1. Si(100)-(2×1), with one H on each dimer atom, ordered monolayer of the alkyne C12H5F17 (Si-H* + R-C≡CH → Si-CH=CHR*, R = 1H,1H,2H,2H-perfluorodecyl): rev-vdW-DF2 (remark: not checked against measurements; a small difference, which magnifies errors) reaction energy per added molecule (on going from 2.26 to 3.38 per nm², negative if favourable) -2.7 eV
2. bare Cu(111), ordered monolayer of the phosphonic acid C6H2F5O3P (R-PO(OH)2 → RPO3H* + ½ H2, R = pentafluorophenyl): rev-vdW-DF2 (remark: not checked against measurements; a small difference, which magnifies errors) reaction energy per added molecule (on going from 2.60 to 3.04 per nm², negative if favourable) -3.6 eV, reaction energy per added molecule (on going from 3.04 to 3.64 per nm², negative if favourable) -2.0 eV
3. adsorbate-free TiN(100), ordered monolayer of the phosphonic acid C10H6F17O3P (R-PO(OH)2 → RPO3* + H2, R = 1H,1H,2H,2H-perfluorodecyl): BEEF-vdW on rev-vdW-DF2 geometries (remark: not checked against measurements; a small difference, which magnifies errors) reaction energy per added molecule (on going from 2.80 to 3.20 per nm², negative if favourable) -3.4 eV, reaction energy per added molecule (on going from 3.20 to 3.74 per nm², negative if favourable) -2.1 eV
4. (110) face of bare tungsten, ordered monolayer of the amine C18H39N (R-NH2 → RNH2*, R = octadecyl): r²SCAN+rVV10 on rev-vdW-DF2 geometries (remark: not checked against measurements; a small difference, which magnifies errors) reaction energy per added molecule (on going from 3.54 to 4.04 per nm², negative if favourable) -2.2 eV, reaction energy per added molecule (on going from 4.04 to 4.72 per nm², negative if favourable) -2.0 eV
5. adsorbate-free monoclinic HfO2(001) surface, ordered monolayer of the phosphonic acid C12H27O3P (R-PO(OH)2 → RPO3H* + H*, R = dodecyl, H* on a surface anion): r²SCAN+rVV10 on rev-vdW-DF2 geometries (remark: not checked against measurements; a small difference, which magnifies errors; at one density or more, includes a rearrangement of the surface; at one density or more, protons moved, so the layer isn't quite the equation's product) reaction energy per added molecule (on going from 2.53 to 3.79 per nm², negative if favourable) -4.0 eV
6. a-Al2O3 (7.2 OH/nm²), inhibitor layer of methanethiol (bound by MeSH + OH* → CH3S* + H2O), 1.11 nm² periodic slab model: rev-vdW-DF2//r²SCAN+rVV10 (remark: r2SCAN+rVV10 missed its lab check on layers' densities and losses; one patch of a glass that a learned potential made; the full layer is unfavourable at 200 °C and 100 Pa; the slab has a lower form) reaction energy per added molecule (from 3.6 to 4.5 per nm²) 0.28 eV, reaction energy per added molecule (from 4.5 to 5.4 per nm²) 0.67 eV
7. SiOCH, modeled as methylated amorphous SiO2 with 2.8 Si-CH3 and 1.4 OH per nm², inhibitor layer of butylamine (bound by BuNH2 + OH* → C4H10N* + H2O), 1.45 nm² periodic slab model: HSE06-D3(BJ)//r²SCAN+rVV10 (remark: r2SCAN+rVV10 missed its lab check on layers' densities and losses; another form might fill its gaps; one patch of a glass that a learned potential made; the slab may have a lower form; this layer may not form) reaction energy per added molecule (from 0 to 0.7 per nm²) -0.03 eV, reaction energy per added molecule (from 0.7 to 1.4 per nm²) 1.15 eV
8. bare molybdenum(110), inhibitor layer of methanethiol (bound by MeSH → CH3S* + ½ H2), 1.54 nm² periodic slab model: r²SCAN+rVV10 (remark: this method missed its lab check on layers' densities and losses; its electronic state is in doubt) reaction energy per added molecule (from 0 to 0.7 per nm²) -2.74 eV, reaction energy per added molecule (from 0.7 to 1.3 per nm²) -2.67 eV, reaction energy per added molecule (from 1.3 to 2.6 per nm²) -2.67 eV, reaction energy per added molecule (from 2.6 to 3.3 per nm²) -2.75 eV, reaction energy per added molecule (from 3.3 to 4.6 per nm²) -2.29 eV, reaction energy per added molecule (from 4.6 to 5.2 per nm²) -2.19 eV